First-principles data

BaHo2NiO5 [Immm, orthorhombic] by r2SCAN+U -> magnitude of e²qQ/h at the Ni site 52.7 MHz, highest zero-field quadrupole resonance frequency of the Ni nuclei 26.3 MHz
F6GaInV [P312, trigonal] by r2SCAN+U -> magnitude of e²qQ/h at the Ga site 5.33 MHz, highest zero-field quadrupole resonance frequency of the Ga nuclei 2.66 MHz, principal EFG component Vzz at the V site 1.30 ×10²¹ V/m², EFG asymmetry parameter η at the V site 0.00, magnitude of e²qQ/h at the V site 1.64 MHz, highest zero-field quadrupole resonance frequency of the V nuclei 0.351 MHz
WRhB [Cmcm] by DFT (r2SCAN) -> magnitude of e²qQ/h at the B site 0.383 MHz, highest zero-field quadrupole resonance frequency of the B nuclei 0.203 MHz
MgPd9Al2 [P4/mmm] by DFT (r2SCAN) -> magnitude of e²qQ/h at the Al site 0.586 MHz, highest zero-field quadrupole resonance frequency of the Al nuclei 0.176 MHz
painite (Al9BCaO18Zr) by DFT (r2SCAN) -> magnitude of e²qQ/h at the Zr site 43.4 MHz, highest zero-field quadrupole resonance frequency of the Zr nuclei 13.0 MHz, principal EFG component Vzz at the B site 2.87 ×10²¹ V/m², EFG asymmetry parameter η at the B site 0.00, magnitude of e²qQ/h at the B site 2.82 MHz, highest zero-field quadrupole resonance frequency of the B nuclei 1.41 MHz
Mn4NbTi [R3m, rhombohedral] by DFT (r2SCAN) -> magnitude of e²qQ/h at the Nb site 17.1 MHz, highest zero-field quadrupole resonance frequency of the Nb nuclei 2.86 MHz
As4Ba2Ga2In [C2/m, monoclinic] by r2SCAN+rVV10 -> magnitude of e²qQ/h at the In site 279 MHz, highest zero-field quadrupole resonance frequency of the In nuclei 46.5 MHz, principal EFG component Vzz at the Ga site -4.78 ×10²¹ V/m², EFG asymmetry parameter η at the Ga site 0.95, magnitude of e²qQ/h at the Ga site 19.8 MHz, highest zero-field quadrupole resonance frequency of the Ga nuclei 11.3 MHz
Cl2F2InNa [P2/c, monoclinic] by DFT (r2SCAN) -> magnitude of e²qQ/h at the In site 66.8 MHz, highest zero-field quadrupole resonance frequency of the In nuclei 10.3 MHz, principal EFG component Vzz at the Cl site -11.7 ×10²¹ V/m², EFG asymmetry parameter η at the Cl site 0.54, magnitude of e²qQ/h at the Cl site 23.1 MHz, highest zero-field quadrupole resonance frequency of the Cl nuclei 12.1 MHz